Calculated properties

We ran DFT (r2SCAN) on neutral H_i in Sr2MgIr4Ge3 [P-4m2] (supercell size: 30 atoms) and found that its maximum change in position of a host atom is 0.323 angstrom.